Task: estimate the PBEsol result for CoAl5 intermetallic (P4/mmm).
Answer: bulk modulus K 103 GPa

Q: What does PBEsol give for BaMnCoP2 (I-4m2)?
A: The bulk modulus K is 97 GPa.

Q: What does PBEsol give for scandium oxysulfide (P-3m1)?
A: The bulk modulus K is 149 GPa.

Q: What does MACE-MPA-0+D3(BJ) (machine-learned potential) give for LaLuCu2O2Te2 (P4mm)?
A: The bulk modulus K is 65 GPa.